Simulation summary

HSE06 on r²SCAN geometries gives an O atom (bonded to 1 In and 2 Ga; 2.59 Å from the defect) at interstitial H (charge -1; as H on metal; nearest metals Ga at 1.6 Å, In at 2.1 Å, Ga at 2.9 Å, Ga at 3.3 Å and Ga at 3.7 Å) in a-In–Ga–Zn–O with cation ratio In:Ga:Zn = 2:1:1 (remark: such values missed their lab check; a learned potential made the glass; usually not the lowest form at this charge; includes a lasting rearrangement of the glass) a C_Q(¹⁷O) of 4.80 MHz.

r²SCAN gives an O atom (bonded to 3 In and 1 Zn; to 2 In and 1 Zn without the defect; 3.24 Å from the defect) at interstitial H (charge +1; as a hydroxyl; nearest metals Zn at 2.3 Å, In at 2.6 Å, Ga at 2.7 Å, In at 2.7 Å and In at 2.9 Å) in a-In–Ga–Zn–O with cation ratio In:Ga:Zn = 4:1:1 (remark: such values missed their lab check; a learned potential made the glass; includes a lasting rearrangement of the glass) a C_Q(¹⁷O) of 1.50 MHz and a quadrupolar asymmetry parameter ηQ of 0.49.

LAK on r²SCAN geometries predicts that an O atom (bonded to 2 In and 2 Zn at 2.00 to 2.35 Å) in low-density non-crystalline InGaZnO₄ (mass density 5.24 g/cm³) (pristine structure from quench run 7) (remark: such values missed their lab check; a learned potential made the glass; the sign means little, as η is near 1) has a C_Q(¹⁷O) of -1.73 MHz.

r²SCAN gives an O atom (bonded to 3 Ga; 2.17 Å from the defect) at an O vacancy holding one H (charge +1; as H on metal; the missing O was bonded to 4 Ga; nearest metals Ga at 1.8 Å, Ga at 2.1 Å, Ga at 2.2 Å, Ga at 2.3 Å and Ga at 3.4 Å) in amorphous Ga₂O₃ (remark: such values missed their lab check; a learned potential made the glass) a C_Q(¹⁷O) of 5.11 MHz and a quadrupolar asymmetry parameter ηQ of 0.42.

r²SCAN predicts that an O atom (bonded to 3 In and 1 Ga; 3.60 Å from the defect) at an O vacancy (charge 0; the missing O was bonded to 2 In and 1 Ga; nearest metals In at 1.8 Å, In at 2.3 Å, Ga at 3.0 Å, Ga at 3.1 Å and Ga at 3.3 Å) in amorphous InGaO_x (In/Ga = 1/1) (remark: such values missed their lab check; a learned potential made the glass) has a C_Q(¹⁷O) of 3.22 MHz and a quadrupolar asymmetry parameter ηQ of 0.19.

HSE06 on r²SCAN geometries predicts that an O atom (bonded to 2 In and 1 Ga; 3.61 Å from the defect) at an O vacancy (charge +2; the missing O was bonded to 2 In and 2 Ga; nearest metals Ga at 2.0 Å, In at 2.4 Å, In at 3.0 Å, Ga at 3.1 Å and In at 3.3 Å) in amorphous InGaO_x (In/Ga = 1/5) (remark: such values missed their lab check; a learned potential made the glass; includes a lasting rearrangement of the glass) has a C_Q(¹⁷O) of 6.26 MHz.

HSE06 on r²SCAN geometries predicts that an O atom (bonded to 1 In, 2 Ga and 1 Zn; 3.05 Å from the defect) at an O vacancy (charge 0; the missing O was bonded to 2 In and 2 Ga; nearest metals Ga at 1.5 Å, Ga at 1.9 Å, In at 2.4 Å, In at 2.5 Å and Zn at 3.5 Å) in a-In–Ga–Zn–O with cation ratio In:Ga:Zn = 4:2:3 (remark: such values missed their lab check; a learned potential made the glass; it may ionize in a larger cell) has a C_Q(¹⁷O) of -3.29 MHz.

r²SCAN predicts that an O atom (bonded to 2 In and 1 Ga; 2.96 Å from the defect) at interstitial H (charge -1; as a hydroxyl; nearest metals Ga at 2.4 Å, Ga at 2.5 Å, Ga at 2.5 Å, Ga at 2.7 Å and In at 3.3 Å) in a-In–Ga–Zn–O with cation ratio In:Ga:Zn = 1:3:2 (remark: such values missed their lab check; a learned potential made the glass; it may ionize in a larger cell; metals trap two of the electrons, and in HSE06 such forms are almost never as stable as charge +1) has a C_Q(¹⁷O) of 4.94 MHz and a quadrupolar asymmetry parameter ηQ of 0.56.

HSE06 on r²SCAN geometries gives an O atom (bonded to 2 In and 1 Zn; 3.22 Å from the defect) at an O vacancy holding one H (charge +1; as H on metal; the missing O was bonded to 3 In; nearest metals In at 1.8 Å, In at 2.2 Å, In at 2.3 Å, In at 3.2 Å and In at 3.6 Å) in a-In–Ga–Zn–O with cation ratio In:Ga:Zn = 10:1:1 (remark: such values missed their lab check; a learned potential made the glass) a C_Q(¹⁷O) of 4.54 MHz.

LAK on r²SCAN geometries gives an O atom (bonded to 2 In and 2 Zn; 3.30 Å from the defect) at an O vacancy (charge +2; the missing O was bonded to 2 In and 1 Zn; nearest metals Zn at 2.2 Å, In at 2.3 Å, In at 2.7 Å, Zn at 3.2 Å and In at 3.3 Å) in a-In–Ga–Zn–O with cation ratio In:Ga:Zn = 5:1:3 (remark: such values missed their lab check; a learned potential made the glass) a C_Q(¹⁷O) of 4.96 MHz.

r²SCAN predicts that an O atom (bonded to 1 In and 2 Zn; 3.86 Å from the defect) at interstitial H (charge -1; as a hydroxyl; nearest metals Zn at 2.2 Å, Zn at 2.4 Å, Zn at 2.4 Å, In at 2.6 Å and Zn at 2.7 Å) in amorphous In-Zn oxide (In:Zn = 1:3) (remark: such values missed their lab check; a learned potential made the glass; it may ionize in a larger cell; metals trap two of the electrons, and in HSE06 such forms are almost never as stable as charge +1; includes a lasting rearrangement of the glass) has a C_Q(¹⁷O) of 2.85 MHz and a quadrupolar asymmetry parameter ηQ of 0.60.

HSE06 on r²SCAN geometries gives an O atom (bonded to 3 In and 1 Ga at 1.95 to 2.30 Å) in amorphous InGaO_x (In/Ga = 3/1) (pristine structure from quench run 4) (remark: such values missed their lab check; a learned potential made the glass) a C_Q(¹⁷O) of -2.29 MHz.